[PBEsol on HSE06 geometries] 2H-aluminum nitride, complex formed by H at an interstitial site and a N interstitial (H(i)–N(i)), charge -1, spin 1/2, about Cs symmetry, nucleus: Al with 5 N at 1.92 to 1.99 Å, 1.94 Å from the atom with the most spin, mean of 2 alike (remark: this charge is never the stable one; the isotropic part lacks core polarization): ²⁷Al Fermi contact coupling A_iso = -17.7 MHz, axial part b of the aluminum-27 hyperfine interaction (A∥ = A_iso + 2b) = 2.10 MHz
[r2SCAN on HSE06 geometries] alpha-Al2O3 (R-3c), F on O's site next to interstitial H, charge -1, spin 1/2, about C1 symmetry, nucleus: Al with 1 F at 1.82 Å and 5 O at 1.91 to 2.06 Å, 2.66 Å from the atom with the most spin (remark: this charge is never the stable one; the isotropic part lacks core polarization): ²⁷Al Fermi contact coupling A_iso = 409 MHz, axial part b of the aluminum-27 hyperfine interaction (A∥ = A_iso + 2b) = 16.3 MHz